Calculated properties

Q: What does r2SCAN give for Sr2Al2TiGeO6(BO3)2 (R-3)?
A: The volume per atom is 11.7 Å^3/atom.